Computed values

NbSi₃C₄ (space group P3m1), point defect Si_Nb⁰, 32-atom supercell by GFN1-xTB (tight binding) → density of states within about 0.4 eV of the Fermi level 0.317 states/eV per atom
Ti₅C₂N₃ (space group I4/mmm), point defect W_Ti (next to 1 C and 5 N), dopant: W, 20% by DFT-PBE → density of states within about 0.4 eV of the Fermi level 0.414 states/eV per atom
TiMn2 (space group P63/mmc), Hf substituting for Ti, 8.33% Hf by DFT-PBEsol → density of states within about 0.4 eV of the Fermi level 1.290 states/eV per atom
NbWS3Se (space group Pmm2), P substituting for S (site 2 of 3), 16.7% P by PBE+D3(BJ) → density of states within about 0.4 eV of the Fermi level 0.496 states/eV per atom